First-principles data

formula  space group  theory  lowest optical phonon at the zone centre (negative if imaginary) [cm⁻¹]  mean electronic relative permittivity  long-wavelength refractive index (mean over directions)
rhombohedral Cd1 O6 Pb1 Sb2  #146  DFT-r2SCAN  58.40  4.768  2.183